First-principles data

[r²SCAN] InPb (space group P4/mmm), on the lattice of InSn: mean nearest-neighbour distance = 3.200 Å, avg. NN distance at the Pb site (12 neighbors) = 3.379 Å
[r²SCAN] GaAl4N2As3 (space group I-4m2), on the lattice of GaAl4N2P3: mean nearest-neighbour distance = 2.113 Å, avg. NN distance at the As site (4 neighbors) = 2.331 Å
[r²SCAN] cubic AlO3Sr (space group Pm-3m), +4.5% [110]/[001] shear strain: mean nearest-neighbour distance = 2.048 Å, shortest Al–neighbor distance in the first coordination shell = 1.899 Å, distance from Al to its farthest first-shell neighbor = 1.899 Å
[r²SCAN] monoclinic MgNa2SSe3Sn (space group Cm), keeping the MgAg2SnSSe3 lattice: mean nearest-neighbour distance = 2.491 Å, avg. NN distance at the Na site (4 neighbors) = 2.670 Å
[HSE06] MgBe2ZnS4 (space group P-42m), +2% biaxial strain in the (001) plane, other dimensions held: mean nearest-neighbour distance = 2.234 Å, shortest Zn–neighbor distance in the first coordination shell = 2.367 Å, distance from Zn to its farthest first-shell neighbor = 2.367 Å
[r²SCAN] tetragonal Au2MgSnSr (space group I-4m2), keeping the SrAu2ZnSn lattice: mean nearest-neighbour distance = 2.855 Å, avg. NN distance at the Mg site (4 neighbors) = 2.727 Å
[r²SCAN] cubic CMgY3 (space group Pm-3m), keeping the MgY3O lattice: mean nearest-neighbour distance = 2.618 Å, avg. NN distance at the C site (6 neighbors) = 2.417 Å
[r2SCAN+D3(BJ)] rhombohedral Se5Sn3Te (space group R3), keeping the Pt3TeSe5 lattice: mean nearest-neighbour distance = 2.657 Å, avg. NN distance at the Sn site (6 neighbors) = 2.681 Å
[HSE06] rhombohedral CdGa4P4Se (space group R3m), +3.6% [1-100]/[11-20] shear strain: mean nearest-neighbour distance = 2.386 Å, shortest Ga–neighbor distance in the first coordination shell = 2.364 Å, distance from Ga to its farthest first-shell neighbor = 2.423 Å
[r²SCAN] tetragonal Al2AsGaP2 (space group I-4m2), (001) plane strained biaxially by +4.5%, remaining dimensions unchanged: mean nearest-neighbour distance = 2.457 Å, shortest P–neighbor distance in the first coordination shell = 2.446 Å, distance from P to its farthest first-shell neighbor = 2.456 Å
[GGA-PBEsol] rhombohedral Al3BP4 (space group R3m), keeping the Al3BAs4 lattice: mean nearest-neighbour distance = 2.295 Å, mean first-shell distance ⟨R⟩ for the P site = 2.370 Å
[r²SCAN] LaCuGa2 (space group R-3m), on the lattice of LaAuGa2: mean nearest-neighbour distance = 2.761 Å, avg. NN distance at the Cu site (6 neighbors) = 2.607 Å
[HSE06] Na3VS3Se (space group R3m), on the lattice of Ag3VS3Se: mean nearest-neighbour distance = 2.292 Å, avg. NN distance at the Na site (4 neighbors) = 2.529 Å
[GGA-PBEsol] Ge2Sn2S3Se (space group R3m), +3.38% shear strain between [1-100] and [0001]: mean nearest-neighbour distance = 2.662 Å, shortest Sn–neighbor distance in the first coordination shell = 2.726 Å, distance from Sn to its farthest first-shell neighbor = 3.151 Å
[GGA-PBEsol] HfV4 (space group C2/m), on the lattice of HfNb4: mean nearest-neighbour distance = 2.586 Å, avg. NN distance at the V site (14 neighbors) = 3.043 Å
[r²SCAN] AlAgCu2 (space group P2/m), on the lattice of NiAgCu2: mean nearest-neighbour distance = 2.600 Å, avg. NN distance at the Al site (12 neighbors) = 2.616 Å
[r²SCAN] tetragonal GeSi2 (space group I-4m2), [001] axis strained by +2.4%, remaining dimensions unchanged: mean nearest-neighbour distance = 2.398 Å, shortest Ge–neighbor distance in the first coordination shell = 2.413 Å, distance from Ge to its farthest first-shell neighbor = 2.417 Å
[r²SCAN] tetragonal hafnium germanate (space group I41/a), [100] axis strained by +2.4%, remaining dimensions unchanged: mean nearest-neighbour distance = 1.843 Å, shortest Ge–neighbor distance in the first coordination shell = 1.781 Å, distance from Ge to its farthest first-shell neighbor = 1.785 Å
[r²SCAN] fct CoPt, [110] axis strained by +2.4%, remaining dimensions unchanged: mean nearest-neighbour distance = 2.656 Å, shortest Co–neighbor distance in the first coordination shell = 2.656 Å, distance from Co to its farthest first-shell neighbor = 2.706 Å
[r²SCAN] orthorhombic AlGaMn4 (space group Cmmm), (001) plane strained biaxially by -3.6%, remaining dimensions unchanged: mean nearest-neighbour distance = 2.319 Å, shortest Ga–neighbor distance in the first coordination shell = 2.413 Å, distance from Ga to its farthest first-shell neighbor = 2.751 Å
[r²SCAN] SrPbSO6 (space group P312), on the lattice of CaPbSO6: mean nearest-neighbour distance = 1.808 Å, avg. NN distance at the Sr site (6 neighbors) = 2.429 Å
[r²SCAN] AlGeSb (space group R-3m), on the lattice of GaGeSb: mean nearest-neighbour distance = 2.571 Å, avg. NN distance at the Al site (4 neighbors) = 2.605 Å
[HSE06] elpasolite Cs2F6GaK, keeping the Rb2KGaF6 lattice: mean nearest-neighbour distance = 2.218 Å, avg. NN distance at the Cs site (12 neighbors) = 3.158 Å
[r²SCAN] hexagonal gallium(III) antimonide (space group P63mc), keeping the InSb lattice: mean nearest-neighbour distance = 2.834 Å, avg. NN distance at the Ga site (4 neighbors) = 2.839 Å